compound & system & method & remark & binding energy (positive if bound) relative to interstitial H 5.6 Å into the amorphous HfO2 (Fermi level at mid-gap of monolayer WS2) [eV] & binding energy (positive if bound) relative to interstitial H 5.6 Å into the amorphous HfO2 (Fermi level at the CBM of monolayer WS2) [eV] \\
\hline
an O dangling bond (backed by two Hf) with added H near the interface of amorphous HfO2 on monolayer WS2 & 1.2 Å into the amorphous HfO2 from interface 2 & HSE06+D3(BJ) & one site in one model; a lower structure may be missing; not checked against measurements & 0.44 & 0.44 \\